Computed values

We ran DFT-r2SCAN on Bi4GeS8 in F-43m and found that its enthalpy of formation is -0.39 eV per atom. We ran r2SCAN+rVV10 on Ti12N13 in P-3m1 and found that its enthalpy of formation is -1.90 eV per atom. We ran DFT-r2SCAN on Li2BeGeS4 in I-4 and found that its rigidity modulus is 27 GPa and its modulus of elasticity in tension is 69 GPa. When CsBa6Ti3Ru2O18 in P-3m1 is calculated with r2SCAN+rVV10, the magnetic moment is 0.00 μB per atom. We ran DFT-r2SCAN on the (010) CoNi9 surface in Cmc21 and found that its adsorption energy of the undissociated H2O molecule with the r²SCAN meta-GGA is -0.53 eV. When Rb3Ca2Cl7 in I4/mmm is calculated with r2SCAN+rVV10, the theoretical density is 2.57 g cm⁻³, the energy relative to competing phases is 21 meV atom⁻¹ and the cohesive energy is 3.91 eV per atom. When Ba2SrH4(CN2) in P4/mbm is calculated with DFT-r2SCAN, the enthalpy of formation is -0.74 eV per atom. When ordered MgSe0.5S0.5 in R-3m is calculated with r2SCAN+rVV10, the bulk modulus K is 74 GPa. We ran DFT-r2SCAN on MgCrVO4 in Imma and found that its magnetic moment is 0.14 μB per atom. When Gd4NiHf2O12 in P-1 is calculated with DFT-r2SCAN, the mean atomic volume is 12.7 Å³ per atom. When tetrarooseveltite (bismuth arsenate) is calculated with DFT-HSE06, the calculated bandgap energy is 4.42 eV. When Cs2PdSn4 in Ccce is calculated with r2SCAN+rVV10, the magnetic moment is 0.00 μB per atom. We ran DFT-PBEsol on Li2Hf3N4 in R-3m and found that its theoretical density is 10.65 g cm⁻³, its energy relative to competing phases is 25 meV atom⁻¹ and its density of states at the Fermi level is 0.22 per eV per atom. We ran DFT-r2SCAN on Ti2RuIr2Si2 in I-42d and found that its rigidity modulus is 114 GPa and its modulus of elasticity in tension is 293 GPa. When CrNb2O3 in P4/mmm is calculated with DFT-r2SCAN, the magnetic moment is 0.00 μB per atom. We ran r2SCAN+rVV10 on KCdAs in Pnma and found that its bulk modulus K is 42 GPa. We ran DFT-HSE06 on Cs2NaAs in P63/mmc and found that its calculated minimum vertical gap between the valence and conduction bands is 0.99 eV and its calculated band-gap energy (incl. SOC) is 0.91 eV. When Ni2ZrSi in P63/mmc is calculated with r2SCAN, from the Fermi surface, the ⟨ωp⟩ is 3.49 eV. We ran DFT-r2SCAN on LaO(O2) in P-4m2 and found that its calculated bandgap energy is 0.67 eV. We ran DFT-r2SCAN on thallium lead trichloride in Pnma and found that its bulk modulus K is 21 GPa. We ran DFT-r2SCAN on the (103) Fe2Co3 surface in I4/mmm and found that its surface energy γ is 2.92 J/m^2. When the (130) LaW4B4 surface in P42/n is calculated with DFT-r2SCAN, the surface energy γ is 2.22 J/m^2. When CrRuRh2InAs12 in P-1 is calculated with DFT-r2SCAN, the theoretical density is 7.19 g cm⁻³, the energy relative to competing phases is 57 meV atom⁻¹, the cohesive energy is 3.73 eV per atom and the density of states at the Fermi level is 0.05 per eV per atom. When CsCuMgAl4Ge4S12 in I-4 is calculated with r2SCAN+rVV10, the calculated bandgap energy is 2.03 eV.